DFT results

r2SCAN+rVV10 shifted to the HSE06 gap run on K2ThSe3 in No. 12 finished: long-wavelength index of refraction = 2.20, clamped-ion dielectric permittivity ε(∞) = 4.85, index of refraction at 589 nm = 2.33, zero-frequency electronic birefringence Δn(0) = 0.092, birefringence value (Δn) at λ = 589 nm = 0.122, Abbe's number = 12